Simulation summary

Within r2SCAN ΔSCF on r2SCAN+rVV10 geometries, a Ti atom (bonded to 4 Br, and to 4 Ru of the surface) of intact adsorbed TiBr4 on clean Ru(0001) (areal coverage of 0.99 per square nanometer) (remark: its lab check passed, but had no case like this; partly dissociated, with a bond stretched by over 18%; its calibration, in a metal, may not carry over; less sure for a transition metal in a compound) is found to have a core-level Ti 2p3/2 binding energy (from the Fermi level, calibrated to one measured line) of 454.42 eV. Within ωB97M-V//r2SCAN+rVV10, the etch step F2(g) → 2 F (near the surface, with no covalent bond to it), with none of the surface's bonds parted, where F isn't free, but shares its unpaired electron with O, 2.0 Å away (the first reaction of F2 near the Si-O back bond of (*O)SiF3; once the site has reacted with 2 HF) on SiO2(101) (α-cristobalite) with 4.9 F nm⁻² (periodic surface cell, 1.63 nm² in area) (remark: not checked against measurements) is found to have an adsorption energy before reaction (negative if bound) of -0.10 eV and a reaction energy (from the separated reactants to the product) of 1.27 eV. A B interstitial (B_i) in cubic BN (charge +1, atom: B with 4 N at 1.55 to 1.63 Å, 2.7 Å from the defect) was studied in PBEsol ΔSCF on r2SCAN geometries (remark: such values missed their lab check, which had only other elements), where its core-level B 1s binding-energy shift (relative to the perfect crystal) equals 0.87 eV. Within rev-vdW-DF2, Rh(CH2CHCH2)2 dissociation into Rh(CH2CHCH2) and CH2CHCH2 on the Si-terminated (011) surface of MnP-type RhSi (lattice axes b < a < c) (remark: this method puts whole depositions too far uphill) is found to have a reaction energy (each species adsorbed separately) of -0.46 eV. the reaction TaHI4* + H* → TaI4* + H2* on Al-terminated Al3Ta(110) was studied in rev-vdW-DF2 (remark: this method puts whole depositions too far uphill), where its reaction energy (each species adsorbed separately) equals 0.00 eV. An H atom (of a hydroxyl; nearest O at 0.981 and 2.02 Å; its O has Ga at 1.90 Å (which has 5 O), Zn at 1.96 Å (4 O)) at interstitial H (charge -1; as a hydroxyl; nearest metals Zn at 2.4 Å, Ga at 2.5 Å, Zn at 3.0 Å, In at 3.2 Å and Ga at 3.3 Å) in amorphous oxide with a metal composition of In:Ga:Zn = 4:2:3 was studied in HSE06 on r2SCAN geometries (remark: such values missed their lab check, which had only other elements; a learned potential made the glass; it may ionize in a larger cell; metals trap two of the electrons, and in HSE06 such forms are almost never as stable as charge +1; includes a lasting rearrangement of the glass), where its quadrupole coupling C_Q of ²H equals 0.250 MHz and its field-gradient asymmetry η equals 0.08. Within r2SCAN with HSE06 band edges, a Sb-for-Al substitution (SbAl) in Al7BN8 [Cm] (alloy with ordered site occupancy, 4b crystallographic site with 4 adjacent nitrogen atoms, 1.90 Å away on average) (remark: a charge may not be stable; such peaks were too low in GaN) is found to have an emission peak if radiative (hole capture at charge +1) of 1.56 eV. a Si dangling bond (backed by two O and one Si) near the interface of SiO2 on Si(001) (model 2) (0.9 Å into the amorphous SiO2 from interface 1, total charge 0, reaction: Si• + HF → Si-F + H) was studied in HISS + transition-state theory with a kT/h prefactor (remark: one path at one site in one model; a route with other bond changes is lower; the released atom ends up bonded, not free; an end point may not be fully relaxed; more than one step, with one saddle converged; the path dips below its start; not checked against measurements), where its log10 of the zero-point-corrected forward rate per second (at 125 °C) equals 1.2 and its log10 of the zero-point-corrected forward rate per second (at 400 °C) equals 6.2. Within ωB97X-D3(BJ), gaseous HfMeF (name: fluoro(methyl)hafnium) is found to have a Hirshfeld charge on the Hf atom of 0.47 e, a Hirshfeld charge on the methyl ligand of -0.20 e and a Hirshfeld charge on the F atom of -0.28 e. An O atom (bonded to 3 In and 1 Ga; 3.84 Å from the defect) at an O vacancy (charge +2; the missing O was bonded to 3 In and 1 Ga; nearest metals In at 2.2 Å, Ga at 2.3 Å, In at 2.5 Å, In at 2.6 Å and Ga at 3.8 Å) in amorphous In-Ga oxide (In:Ga = 1:1) was studied in LAK on r2SCAN geometries (remark: such values missed their lab check; a learned potential made the glass), where its quadrupole coupling C_Q of ¹⁷O equals 3.47 MHz. Si-C bond breaking by HF2⁻ in the water-solvated Si(OH)2F-CH3 cluster model of a low-permittivity organosilicate (with 3 extra explicit water molecules and 1 M etchant, via an associative route other than the lowest route identified) was studied in DLPNO-CCSD(T)/CBS//B3LYP-D4 plus ωB97M-V/SMD solvation (remark: this method missed its lab check), where its Gibbs energy barrier at 25 °C (largest rise from the reactants or any minimum reached first) equals 150.0 kJ/mol. adsorbed cyclo[CH2CH2CH2CHCHCH] on the Si-terminated Mo5Si3(110) surface was studied in rev-vdW-DF2, where its shortest bond from adsorbate C to surface Si equals 1.92 Å, its shortest bond from adsorbate C to surface Mo equals 2.34 Å and its longest C-C bond length within the adsorbate equals 1.54 Å.